orthorhombic CaF2
functional: r²SCAN
energy offset between the first and second valence bands: 0.00 eV